Calculated properties

1. gamma-MoC: r²SCAN, Reuss's bound at 300 K Reuss bulk modulus KR at 300 K (r2SCAN) 351.1 GPa
2. Ba₃Cr₂MoO₉ in P6₃/mmc, No. 194: r²SCAN, Reuss's bound at 300 K Reuss bulk modulus KR at 300 K (r2SCAN) 133.2 GPa